non-crystalline In2O3, reaction In-O + H2O → In-OH + H-O of one molecule with one In-O bond, at one 2.23 Å bond picked as typical, with the attacked In bonded to 6 O, and the leaving O to 4 In at angles of 101°, 103° and 114° to the bond, before the molecule comes by r2SCAN+rVV10 (remark: a learned potential made the glass) → net atomic charge on the attacked In (Bader) 1.95 e, q_Bader(leaving O) -1.26 e